Si4C (R3m)
functional: PET-OMat-S (machine-learned potential)
volume: 16 Å³/atom

CdBe4S3Se2 (R3m)
functional: GGA-PBEsol
volume: 17 Å³/atom

Pt3S2Se4 (C2/m)
functional: GGA-PBEsol
volume: 19 Å³/atom

PdNiSi2 (Pmc2_1)
functional: PET-OMat-S (machine-learned potential)
volume: 14 Å³/atom

Si2ZrTiO8 (Pmm2)
functional: vdW-DF-cx
volume: 16 Å³/atom

Al2InGaN2As2 (Cmm2)
functional: MACE-MPA-0 (machine-learned potential)
remark: doubtful: it relaxed to a cell whose proportions differ from the given one's by over 8%
volume: 17 Å³/atom

ordered Hg0.5Zn0.5Se (R3m)
functional: DFT-LDA
volume: 25 Å³/atom

Sc4CN3 (Pm-3m)
functional: GGA-PBEsol
volume: 11 Å³/atom